Computed values

| Compound | Space group | System | Method | Remark | Result |
|---|---|---|---|---|---|
| BNTi2 | I41/amd, #141 | - | r2SCAN | - | G-modulus 149 GPa; Young's modulus 371 GPa |
| Dy6Ge2S14Si | P3, #143 | - | r2SCAN | 4f moments left out | net spin moment 0.00 μB/atom |
| Lu2HfN3 (lutetium hafnium nitride) | P-3m1, #164 | - | r2SCAN | - | formation energy from the elements -2.05 eV/atom |
| Al2C36MgSi34 | Cm, #8 | - | r2SCANh | - | net spin moment 0.00 μB/atom |
| Tl2WO4 (thallium tungsten oxide) | P-3m1, #164 | - | r2SCAN+rVV10 | - | net spin moment 0.00 μB/atom |
| Sn3WSe5 | Pc | - | HSE06+D3 | - | formation energy from the elements -0.51 eV/atom |
| AgSe (silver selenide) | P63mc, #186 | - | r2SCAN | - | net spin moment 0.00 μB/atom |
| LiAlTe2 (lithium aluminum telluride) | I-42d, #122 | Sb_Te defect | r2SCAN+rVV10, against HSE06's band edges | - | donor energy level below the bottom of the conduction band 2.60 eV; defect acceptor level above the valence band edge 1.27 eV; distance of the deepest charge transition level from the closer band edge 1.27 eV; peak position of the acceptor luminescence band 1.44 eV; classical capture barrier height in the configuration coordinate diagram 1.43 eV |